Calculated properties

Within r²SCAN, an O atom (bonded to 2 Ga and 1 Zn; 2.94 Å from the defect) at interstitial H (charge +1; as a hydroxyl; nearest metals Zn at 2.3 Å, Ga at 2.6 Å, Ga at 2.6 Å, Zn at 2.6 Å and Zn at 2.7 Å) in amorphous Ga-Zn oxide (Ga:Zn = 1:1) (remark: not checked against measurements; a learned potential made the glass; without the cell's charged background, about 0.2 eV higher per unit of positive charge; with the core hole its sign may differ) is found to have an O 1s XPS binding energy shift (initial-state approximation) referenced to the mean of all O sites in the defect-free film of 0.38 eV and a change in the atom's initial-state O 1s binding energy on introducing the defect of 0.38 eV.

Within r²SCAN+rVV10//rev-vdW-DF2, the surface reaction Al(C2H5)(acac)(ads) → Al(C2H5)(ads) + acac(ads) on Al/Ru-terminated RuAl(110) (acac: acetylacetonate) (remark: this method puts whole depositions too far uphill; the slab's lower magnetic state isn't used) is found to have a ΔE_rxn (species adsorbed separately) of 0.62 eV.

Within r²SCAN, an O atom (bonded to 4 In; 3.13 Å from the defect) at an O vacancy holding one H (charge +1; as H on metal; the missing O was bonded to 3 In and 1 Zn; nearest metals In at 2.1 Å, In at 2.2 Å, In at 2.6 Å, Zn at 3.3 Å and In at 3.4 Å) in a-In-Zn-O (cation ratio In:Zn = 5:1) (remark: not checked against measurements; a learned potential made the glass; without the cell's charged background, about 0.2 eV higher per unit of positive charge; with the core hole its sign may differ) is found to have an O 1s XPS binding energy shift (initial-state approximation) referenced to the mean of all O sites in the defect-free film of -0.26 eV and a change in the atom's initial-state O 1s binding energy on introducing the defect of 0.13 eV.

the reaction Al(CH3)2(Cp)* → Al(CH3)2* + (Cp)* on Al/Cu-terminated θ-CuAl2(101) was studied in rev-vdW-DF2, where its TS Al···C distance (bond cleavage) equals 2.88 angstrom, its imaginary frequency of the transition state (magnitude, rigid slab) equals 89 cm-1, its net QTAIM charge on the adsorbate in the transition state equals -0.16 e and its E_ZPE(TS) − E_ZPE(IS) equals -0.02 eV.

Within r²SCAN, an Ir atom occupying an Al lattice site in ordered In0.5Al0.5P in P-4m2 (remark: the spin is unsure; a lower state may be missing) is found to have an unpaired electron count at charge +1 of 1 and an Ir local moment for q = +1 (PAW sphere) of 0.34 μB.

Within r²SCAN, interstitially incorporated C close to where the SiO2 film meets the 4H-SiC(11-20) substrate (4.6 Å into the amorphous SiO2 from interface 2, bonded to 1 O + 1 Si at charge +2, bonded to 1 O + 2 Si at charge -2, Fermi level at the VBM of 4H-SiC, against graphite) (remark: one site in one model; includes a wider rearrangement of the stack; not checked against measurements) is found to have a formation energy of the +1 charge state of 4.61 eV and a formation energy of the 0 charge state of 4.72 eV.

Within HSE06 at r²SCAN's lattice, a P–Cd defect pair (P_In–Cd_In) in zinc-blende indium monophosphide (charge -1, C1 symmetry, local vibrational mode: the 2nd highest of 10) is found to have a vibrational wavenumber in the harmonic approximation using a cell with 64 sites and a single k point of 408 cm-1.

A S–Be defect pair (S_N–Be_Al) in 2H-aluminium nitride (charge +1, spin 1/2, about Cs symmetry, nucleus: Al with 4 N at 1.87 to 1.90 Å, 1.9 Å from the atom with the most spin, mean of 2 alike) was studied in HSE, where its ²⁷Al quadrupolar coupling constant equals 4.92 MHz, its EFG asymmetry parameter η equals 0.33, its N↑ − N↓ in the atom's Voronoi cell equals -0.001 electrons, its net s-electron spin within the atom's projector augmented-wave sphere equals -0.003 electrons, its atomic p spin population ρ_p (PAW sphere) equals -0.005 electrons and its d-projected spin magnetization within the atom's PAW sphere equals 0.004 electrons.